DFT-HSE06 run on Pb3Zr5Sb (space group P63/mcm), lead-site magnesium, substituted fraction x = 1/12 finished: substitution energy = 1.49 eV
PET-OMat-S (machine-learned potential) run on TlTe (space group C2/c), Zn substituting for Tl, 1 in 16 finished: substitution energy = 0.14 eV
DFT-PBEsol run on Ir3Cr (space group Pm-3m), chromium-site silver, substituted fraction x = 1/8 finished: substitution energy = 2.29 eV
DFT-HSE06 run on alpha-V2Zn3O8, oxygen-site bromine (4-fold site), substituted fraction x = 1/16 (remark: doubtful: it includes the strain energy of another functional's geometry) finished: substitution energy = 2.97 eV
DFT-r2SCAN run on defect chalcopyrite Al2CdSe4, aluminum-site gallium (site 1 of 2), substituted fraction x = 1/10 finished: substitution energy = 0.82 eV
DFT-HSE06 run on FeSc2Si2 (space group C2/m), silicon-site lead (3-fold site), substituted fraction x = 1/12 finished: substitution energy = 2.79 eV
MACE-MPA-0 (machine-learned potential) run on TaBiBa2O6 (space group R-3), barium-site rubidium, substituted fraction x = 1/6 finished: substitution energy = 2.75 eV
DFT-PBEsol run on TlGe3SbTe5 (space group Cm), tellurium-site selenium (site 3 of 5), substituted fraction x = 1/15 finished: substitution energy = -0.15 eV
DFT-PBEsol run on MgVO3 (space group Cmcm), Mo substituting for V, 1 in 6 finished: substitution energy = 2.69 eV
DFT-HSE06 run on AlAg4Mg3 (space group I4/mmm), magnesium-site calcium (14-fold site), substituted fraction x = 1/15 finished: substitution energy = 0.46 eV
BLYP run on CuAu4Sr2Si3 (space group P-4m2), gold-site silver (site 2 of 3), substituted fraction x = 1/12 (remark: doubtful: it includes the strain energy of another functional's geometry) finished: substitution energy = 0.43 eV
DFT-r2SCAN run on Zn5Rh5Sr2 (space group Pmmm), strontium-site sodium (next to 12 Rh and 6 Zn), substituted fraction x = 1/4 finished: substitution energy = 1.76 eV
DFT-r2SCAN run on Ir7Ru (space group Fm-3m), iridium-site nickel (next to 12 Ir), substituted fraction x = 1/28 finished: substitution energy = 0.17 eV
SevenNet-l3i5 (machine-learned potential) run on GaNb3C2 (space group P63/mmc), gallium-site silicon, substituted fraction x = 1/8 finished: substitution energy = 0.21 eV
r2SCAN+SOC run on Y6Bi2Sb3Te (space group P-1), In substituting for Sb (site 1 of 2), 1 in 9 (remark: doubtful: it includes the strain energy of another functional's geometry) finished: substitution energy = 2.14 eV
MACE-MPA-0 (machine-learned potential) run on 1T-ZrTe2 (space group P-3m1), zirconium-site iron, substituted fraction x = 1/9 (remark: doubtful: it includes the strain energy of another functional's geometry) finished: substitution energy = 3.28 eV